Calculations on a Pt<sub>i</sub><sup>0</sup> center in platinum gallium phosphide Pt<sub>5</sub>GaP in P4/mmm, No. 123 (calculated in a cell of 28 atoms) with r²SCAN yield a maximum change in position of a host atom of 1.211 Å.
With HSE06@PBE, we obtain for Ga<sub>5</sub>P<sub>3</sub>As<sub>2</sub>(100) surface in C2, No. 5 (film thickness 13.1 Å) an electron affinity χ of 3.53 eV.
Calculations on PtNi2 in Cmcm with PET-OMat-S (machine-learned potential) yield a ΔE<sub>f</sub> of -0.08 eV atom⁻¹.
With PBEsol, we obtain for La<sub>2</sub>Ir<sub>2</sub>Ni intermetallic in Immm, No. 71 a bulk modulus B of 124 GPa.
Calculations on a (100) slab of Ag<sub>4</sub>Al<sub>7</sub> intermetallic in C2/m, No. 12 (film thickness 9.1 Å) with r²SCAN yield a density of states N(E) averaged over approximately E<sub>F</sub> ± 0.2 eV of 0.287 states/eV per atom.
Calculations on an Al<sub>Pt</sub> center (site 3 of 3) in La<sub>4</sub>Pt<sub>3</sub>Cu intermetallic in Pmm2, No. 25 (on 1 of 12 sublattice sites) with PBEsol yield a density of states N(E) averaged over approximately E<sub>F</sub> ± 0.4 eV of 0.798 states/eV per atom.
Calculations on a Bi<sub>Sb</sub> center in barium magnesium tin antimonide Ba<sub>2</sub>Mg<sub>4</sub>Sn<sub>3</sub>Sb in P-4m2, No. 115 (on 1 of 4 sublattice sites) with r²SCAN (remark: doubtful) yield a density of states N(E) averaged over approximately E<sub>F</sub> ± 0.4 eV of 0.217 states/eV per atom.
Calculations on Se substituting for Te (site 1 of 3) in Cd2Hg2STe3 in Pmm2 (1 in 12) with LDA (remark: doubtful: it includes the strain energy of another functional's geometry) yield a substitution energy E<sub>sub</sub> of -0.32 eV.
Calculations on a S<sub>O</sub> center (site 2 of 3) in strontium tantalum oxide SrTa<sub>4</sub>O<sub>11</sub> in P6<sub>3</sub>22, No. 182 (on 1 of 22 sublattice sites) with HSE06 yield a substitution energy E<sub>sub</sub> of 4.06 eV.
With HSEsol, we obtain for a (110) slab of TiNb<sub>4</sub>Mo<sub>5</sub> intermetallic in P4/mmm, No. 123 (film thickness 4.5 Å) an E<sub>vac</sub> − E<sub>F</sub> of 4.57 eV.
Calculations on the cadmium lead sulfide CdPb<sub>3</sub>S<sub>4</sub> in Pm-3m, No. 221 with r2SCAN+rVV10 yield a ΔE<sub>f</sub> of -0.68 eV atom⁻¹.
Calculations on Ni8InSn2 in Immm with PET-OMat-S (machine-learned potential) yield an isotropic shear modulus μ (Hill approximation) of 45.46 GPa, a polycrystalline Young's modulus (Hill) of 123.5 GPa, a Poisson's ratio (Voigt–Reuss–Hill average) of 0.358, a longitudinal sound velocity v<sub>l</sub> (polycrystalline) of 4.788 km s⁻¹, a polycrystalline shear wave velocity of 2.250 km s⁻¹ and an elastic Debye temperature θ<sub>D</sub> of 314.2 K.